With r2SCAN on HSE06 geometries, we obtain for Ti in an interstitial position (Ti(i)) in monoclinic HfO2 (charge -1, spin 1/2, about C1 symmetry, nucleus: Hf with 7 O at 2.03 to 2.27 Å, 5.09 Å from the atom with the most spin) (remark: hardly checked against measurements for such a metal; the orbital term is left out, and may be large; the isotropic part lacks core polarization) an isotropic component of the ¹⁷⁷Hf hyperfine tensor of 7.81 MHz and a ¹⁷⁷Hf anisotropic hyperfine parameter b (A∥ = a + 2b) of -0.22 MHz.